DFT results

compound & space group & functional & electronic DOS in a window of about ±0.4 eV centered on the Fermi energy [states/eV per atom] \\
\hline
ordered Sr₀.₇₅Ca₀.₂₅Al₂ & P3m1, #156 & TASK & 0.403 \\
TiTa₅ & P2₁/m, #11 & r²SCAN+D3(BJ) & 1.351 \\